Computed values

| Compound | Symmetry | System | observed | Method | Remark | Result |
|---|---|---|---|---|---|---|
| AuCs | Pm-3m | -1.2% biaxial strain in the (110) plane | - | RPBE+D3 | - | hole mass (harmonic mean over directions) 0.300 m_e; energy relative to the unstrained cell 0.628 meV/atom; mean in-plane stress, positive in tension -0.163 GPa |
| Al<sub>3</sub>NP<sub>2</sub> | Cmc2<sub>1</sub> | - | - | GGA-PBEsol | - | hole mass (harmonic mean over directions) 0.572 m_e; shear modulus (Hill average) 56.61 GPa; Young's modulus (Hill average) 145.8 GPa; highest zone-centre vibration of the computed cell 630.2 cm⁻¹; energy of mixing from AlN and AlP in the P63mc structure 95.31 meV/atom; Poisson's ratio (Hill average) 0.288 |
| B<sub>2</sub>InN<sub>3</sub> | P3m1 | - | - | GGA-PBEsol | - | hole mass (harmonic mean over directions) 0.511 m_e; shear modulus (Hill average) 108.1 GPa; Young's modulus (Hill average) 280.4 GPa; elastic constant C11 327.4 GPa; elastic constant C12 168.2 GPa |
| Cd<sub>2</sub>HgS<sub>3</sub> | P3m1 | on the lattice of HgZn2S3 | - | DFT-LDA | - | hole mass (harmonic mean over directions) 0.177 m_e |
| 3C-CSi | - | +3% biaxial strain in the (110) plane | unstrained CSi (3C, F-43m): hole mass = 0.45 m_e | GGA-PBE | - | hole mass (harmonic mean over directions) 0.501 m_e |
| ZnO | F-43m | - | ZnO (wurtzite, P63mc): hole mass = 0.59 m_e | GGA-PBE | - | hole mass (harmonic mean over directions) 0.338 m_e |
| Tl3TaO4 | I-43m | - | - | GGA-PBEsol | - | hole mass (harmonic mean over directions) 1.408 m_e |
| Sr3Ga3Si2GeH3 | R3 | - | - | DFT-LDA | doubtful: the gap is so narrow that the bands may be inverted | hole mass (harmonic mean over directions) 0.335 m_e |
| cubic CdTe | - | - | hole mass = 0.63 m_e, shear modulus = 14.2 GPa, Young's modulus = 37 GPa (zincblende), C11 = 53.3 GPa (cubic, single crystal, 300 K, ultrasonic or resonance frequency), C12 = 36.5 GPa (single crystal, 293 K, ultrasonic) | GGA-PBEsol | - | hole mass (harmonic mean over directions) 0.137 m_e; shear modulus (Hill average) 14.06 GPa; Young's modulus (Hill average) 37.90 GPa; elastic constant C11 52.73 GPa; elastic constant C12 35.73 GPa |
| w-BN | P63mc | at 7.5 GPa | BN (cubic, F-43m) at ambient pressure: shear modulus = 409 GPa (isotropic average); BN (hexagonal, P63/mmc) at ambient pressure: Young's modulus = 85.5 GPa (ceramic, 298 K, hot-pressed, parallel to pressing direction) | GGA-PBEsol | - | hole mass (harmonic mean over directions) 0.690 m_e; shear modulus (Hill average) 401.4 GPa; Young's modulus (Hill average) 909.4 GPa; elastic constant C11 995.7 GPa; elastic constant C12 159.9 GPa |
| zinc-blende GaP | - | +1.5% biaxial strain in the (001) plane | unstrained GaP (F-43m): hole mass = 0.6 m_e (weighted average) | PBE+rVV10L | - | hole mass (harmonic mean over directions) 0.189 m_e; energy relative to the unstrained cell 3.550 meV/atom; mean in-plane stress, positive in tension 1.915 GPa |
| wurtzite CdSe | - | at 2 GPa | CdSe (P63mc) at ambient pressure: hole mass = 0.6 m_e (density-of-states) | DFT-LDA | - | hole mass (harmonic mean over directions) 0.143 m_e |
| LaO<sub>3</sub>Sc | P-6m2 | - | - | GGA-PBE | - | hole mass (harmonic mean over directions) 1.542 m_e; shear modulus (Hill average) 32.22 GPa; Young's modulus (Hill average) 87.98 GPa; elastic constant C11 151.0 GPa; elastic constant C12 96.90 GPa |
| ordered Cs<sub>0.25</sub>K<sub>0.75</sub>F | Pm-3m | - | - | WC | doubtful | hole mass (harmonic mean over directions) 1.322 m_e |
| GeN<sub>2</sub>Zn | R-3m | -1.2% biaxial strain in the (0001) plane | - | mBJ | - | hole mass (harmonic mean over directions) 0.706 m_e |
| 2H-S<sub>2</sub>Sn | - | -1% biaxial strain in the (0001) plane | - | optB86b-vdW | - | hole mass (harmonic mean over directions) 0.943 m_e; energy relative to the unstrained cell 2.206 meV/atom; mean in-plane stress, positive in tension -1.486 GPa |